DFT-PBEsol predicts that neutral C at an interstitial site in Pd5 Ti3 [Ibam] (periodic cell with 32 atoms) (remark: doubtful: it relaxed to a cell whose proportions differ from the given one's by over 8%) has a density of electronic states g(E) within roughly 0.4 eV on either side of the Fermi level of 0.742 states/eV per atom.

rSCAN predicts that Ag substituting for Ti in Cu3Au-type TiIr$_3$ (1 out of 8) has a density of electronic states g(E) within roughly 0.4 eV on either side of the Fermi level of 0.799 states/eV per atom.

HSEsol predicts that Mn substituting for Ru in P1 Ru2 Si1 Sr1 [I4mm] (1 out of 10) has a density of electronic states g(E) within roughly 0.4 eV on either side of the Fermi level of 0.281 states/eV per atom, a DOS spin polarization near E$_F$ of -10.61 %, a total spin magnetic moment of the cell of 3.668 μB and a largest on-site spin moment of 3.810 μB.

r²SCAN+SOC gives B2 La1 Ni8 Zr1 [P6/mmm] a density of electronic states g(E) within roughly 0.4 eV on either side of the Fermi level of 0.576 states/eV per atom.

DFT (LDA) predicts that a neutral missing Y atom in Ge2 Nb1 Ti1 Y2 [P$\bar{4}$m2] (periodic cell with 24 atoms) has a density of electronic states g(E) within roughly 0.4 eV on either side of the Fermi level of 0.871 states/eV per atom.

r²SCAN+SOC gives Cd substituting for Al in Al1 Nb1 Ru2 [Fm$\bar{3}$m] (1 out of 8) a density of electronic states g(E) within roughly 0.4 eV on either side of the Fermi level of 0.241 states/eV per atom.

DFT-r2SCAN predicts that a neutral Zn-on-La antisite in La2AgZn4Ge3 [P-4m2] (30-atom cell) has a density of electronic states g(E) within roughly 0.4 eV on either side of the Fermi level of 0.261 states/eV per atom.

DFT-r2SCAN gives Ru substituting for In (site 1 of 2) in InSb-IV [Cmcm] (1 in 12) (remark: doubtful) a density of electronic states g(E) within roughly 0.4 eV on either side of the Fermi level of 0.429 states/eV per atom.

r²SCAN+rVV10 predicts that Pb substituting for Si (4-fold site) in Au4 Ga1 La2 Si3 [P$\bar{4}$m2] (1 out of 12) has a density of electronic states g(E) within roughly 0.4 eV on either side of the Fermi level of 0.337 states/eV per atom.

r²SCAN+SOC predicts that a neutral missing Ag atom in Ag4 Bi1 Sn1 [F$\bar{4}$3m] (periodic cell with 24 atoms) has a density of electronic states g(E) within roughly 0.4 eV on either side of the Fermi level of 0.356 states/eV per atom.

HISS predicts that a neutral Ba interstitial in Ba2 S1 [P4/nmm] (periodic cell with 24 atoms) has a density of electronic states g(E) within roughly 0.4 eV on either side of the Fermi level of 0.603 states/eV per atom.

rMS-RPBEl predicts that Cu1 In5 [I4/mcm] has a density of electronic states g(E) within roughly 0.4 eV on either side of the Fermi level of 0.376 states/eV per atom.